DFT results

formula, symmetry, case, theory, remark, mean atomic volume [Å^3/atom]
CdZn2Te3, P3m1, -, DFT-PBEsol, -, 30.0
TeSO4, C2/c, under 8 GPa pressure, SevenNet-l3i5+D3(BJ) (machine-learned potential), -, 12.5
Sr4Ir4Ga2SiGe, I4mm, +1.2% [100] uniaxial strain, DFT-PBEsol, -, 22.7
MgLa3O, Pm-3m, +1% uniaxial strain along [001], MACE-MPA-0 (machine-learned potential), -, 26.6
In2Ga2PAs3, Cmm2, "P1 ordering, 67% unlike pairs", DFT-PBEsol, -, 24.6
CaGe2P2, R-3m, +0.8% biaxial strain in the (0001) plane, DFT-r2SCAN, -, 20.9
TaHg5, P4/mmm, -, SevenNet-l3i5 (machine-learned potential), doubtful: it relaxed to a cell whose proportions differ from the given one's by over 8%, 24.3
Zn2Pb2GeO8, C2/m, -, DFT-r2SCAN, -, 13.1